First-principles data

## hexagonal DyInO₃
r2SCAN meta-GGA results
D_calc: 7.74 g/cm3
energy relative to the most stable decomposition products: 2 meV per atom

## Fe₃Co₄Al (space group P4/mmm)
r2SCAN meta-GGA results
D_calc: 7.81 g/cm3
energy relative to the most stable decomposition products: -2 meV per atom
cohesive energy: 4.87 eV atom⁻¹
DOS at EF: 0.18 per eV per atom

## Bi₂Ga₄S₉ (space group P2₁/m), no spin
r2SCAN+rVV10 results
D_calc: 5.20 g/cm3
cohesive energy: 3.62 eV atom⁻¹

## In9As8N (space group P1)
r2SCAN meta-GGA results
D_calc: 5.69 g/cm3
energy relative to the most stable decomposition products: 53 meV per atom
cohesive energy: 3.05 eV atom⁻¹
DOS at EF: 0.00 per eV per atom

## LiPr₂NbO₆ (space group P2₁/c)
r2SCAN meta-GGA results
D_calc: 6.25 g/cm3
energy relative to the most stable decomposition products: -3 meV per atom

## DyWB₄ (space group Pbam)
HSE06 hybrid DFT results
D_calc: 10.28 g/cm3
energy relative to the most stable decomposition products: -57 meV per atom

## Al₇BN₈ (space group Cm)
r2SCAN+rVV10 results
D_calc: 3.31 g/cm3
energy relative to the most stable decomposition products: 131 meV per atom
cohesive energy: 5.94 eV atom⁻¹

## La₂Zn₅Sn (space group Amm2)
r2SCAN+rVV10 results
D_calc: 7.15 g/cm3
energy relative to the most stable decomposition products: 70 meV per atom
cohesive energy: 3.00 eV atom⁻¹
DOS at EF: 0.32 per eV per atom

## Sb(BF₄)F₄ (space group P2₁/c)
r2SCAN meta-GGA results
D_calc: 3.17 g/cm3
energy relative to the most stable decomposition products: 26 meV per atom
cohesive energy: 4.19 eV atom⁻¹

## galenobismutite (PbBi₂S₄)
r2SCAN+rVV10 results
D_calc: 7.15 g/cm3
energy relative to the most stable decomposition products: -3 meV per atom
cohesive energy: 3.45 eV atom⁻¹
lab value: density 7.04 g/cm³ (galenobismutite)

## WRu₃Si₂ (space group P2₁/m)
r2SCAN meta-GGA results
D_calc: 11.07 g/cm3
energy relative to the most stable decomposition products: 127 meV per atom
cohesive energy: 6.37 eV atom⁻¹
DOS at EF: 0.46 per eV per atom

## InAs2Te (space group P4/mmm)
r2SCAN+rVV10 results
D_calc: 6.66 g/cm3
energy relative to the most stable decomposition products: 238 meV per atom
cohesive energy: 2.81 eV atom⁻¹
DOS at EF: 0.40 per eV per atom

## HoB (space group Cmcm)
r2SCAN+D4 results
D_calc: 8.26 g/cm3
energy relative to the most stable decomposition products: 46 meV per atom
DOS at EF: 0.57 per eV per atom

## Ga₃SbTe₃ (space group Cm)
r2SCAN+rVV10 results
D_calc: 5.55 g/cm3
energy relative to the most stable decomposition products: 36 meV per atom
cohesive energy: 3.09 eV atom⁻¹

## K₄MgF₆ (space group R-3c)
r2SCAN+rVV10 results
D_calc: 2.78 g/cm3
energy relative to the most stable decomposition products: 28 meV per atom
cohesive energy: 4.22 eV atom⁻¹

## In₂₄RuAs₇Te₂₄ (space group Cm)
r2SCAN+rVV10 results
D_calc: 5.70 g/cm3
energy relative to the most stable decomposition products: 96 meV per atom
cohesive energy: 3.03 eV atom⁻¹
DOS at EF: 0.17 per eV per atom